When CoS₂(100) deposited on Na₃AgO₂(001) is calculated with r2SCAN+rVV10 with HSE06 band edges (remark: this method failed a lab check: a barrier's change between two metals on one substrate), the electron Schottky barrier is 1.94 eV and the hole Schottky barrier is 0.354 eV.
We ran r2SCAN+rVV10 with HSE06 band edges on I41md NbP(001) on P3121 GeO2(10-11) (remark: this method failed a lab check: a barrier's change between two metals on one substrate) and found that its electron Schottky barrier is 0.399 eV and its hole Schottky barrier is 5.03 eV.
When Fd-3m ZrMo2(110) on Fm-3m GeTe(110) is calculated with r2SCAN+rVV10 with HSE06 band edges (remark: this method failed a lab check: a barrier's change between two metals on one substrate), the electron Schottky barrier is 0.245 eV and the hole Schottky barrier is 0.0362 eV.
We ran r2SCAN+rVV10 with HSE06 band edges on monolayer SnSe2 on NbC(100) (remark: this method failed a lab check: a barrier's change between two contacts, against spectra) and found that its electron Schottky barrier is -0.0651 eV and its hole Schottky barrier is 1.50 eV.
When TaRu(111) deposited on CaMg₂As₂(101̄1) is calculated with r2SCAN+rVV10 with HSE06 band edges (remark: this method failed a lab check: a barrier's change between two metals on one substrate), the electron Schottky barrier is 0.741 eV and the hole Schottky barrier is 1.10 eV.
When Yb3Si5 on AlSb(001) is calculated with r2SCAN with HSE06 band edges (remark: this method failed a lab check: a barrier's change between two contacts on one III–V crystal; this method failed a lab check: a barrier's change between two nitrides or other such compounds on Si or Ge), the electron Schottky barrier is 0.664 eV and the hole Schottky barrier is 0.907 eV.
When NbAs₂(201̄) deposited on CaMg₂N₂(101̄1) is calculated with r2SCAN+rVV10 with HSE06 band edges (remark: this method failed a lab check: a barrier's change between two metals on one substrate), the electron Schottky barrier is 2.75 eV and the hole Schottky barrier is 0.560 eV.
When V₂AlC(0001) deposited on LiBr(100) is calculated with r2SCAN+rVV10 with HSE06 band edges (remark: this method failed a lab check: a barrier's change between two metals on one substrate), the electron Schottky barrier is 1.64 eV and the hole Schottky barrier is 4.49 eV.
We ran r2SCAN+rVV10 with HSE06 band edges on Pt₂Ge(101̄0) deposited on PtO₂(100) (remark: this method failed a lab check: a barrier's change between two metals on one substrate) and found that its electron Schottky barrier is 0.947 eV and its hole Schottky barrier is 1.17 eV.
When Pt(110) deposited on MgSc₂S₄(110) is calculated with r2SCAN+rVV10 with HSE06 band edges (remark: this method failed a lab check: a barrier's change between two metals on one substrate), the electron Schottky barrier is 0.706 eV and the hole Schottky barrier is 1.90 eV.
When Fm-3m Pd(110) on C2/m In2Si2O7(110) is calculated with r2SCAN+rVV10 with HSE06 band edges (remark: this method failed a lab check: a barrier's change between two metals on one substrate), the electron Schottky barrier is 1.54 eV and the hole Schottky barrier is 3.24 eV.
We ran r2SCAN+rVV10 with HSE06 band edges on Al(111) deposited on BaGeF₆(112̄0) (remark: this method failed a lab check: a barrier's change between two metals on one substrate) and found that its electron Schottky barrier is 1.78 eV and its hole Schottky barrier is 6.78 eV.
We ran r2SCAN+rVV10 with HSE06 band edges on R-3m Pt3Te4(0001) on Fm-3m MgO(100) (remark: this method failed a lab check: a barrier's change between two metals on one substrate) and found that its electron Schottky barrier is 4.67 eV and its hole Schottky barrier is 2.02 eV.
When Fm-3m Pt(111) on I-42m Cu2ZnGeSe4(103), fit 2 is calculated with r2SCAN+rVV10 with HSE06 band edges (remark: this method failed a lab check: a barrier's change between two metals on one substrate), the electron Schottky barrier is 0.0429 eV and the hole Schottky barrier is 0.752 eV.
We ran r2SCAN+rVV10 with HSE06 band edges on β-W(111) deposited on InN(0001)A (remark: this method failed a lab check: a barrier's change between two metals on one substrate) and found that its electron Schottky barrier is -0.842 eV and its hole Schottky barrier is 1.53 eV.
We ran r2SCAN+rVV10 with HSE06 band edges on Al(100) deposited on BaHfN₂(001), fit 2 (remark: this method failed a lab check: a barrier's change between two metals on one substrate) and found that its electron Schottky barrier is 1.80 eV and its hole Schottky barrier is 0.344 eV.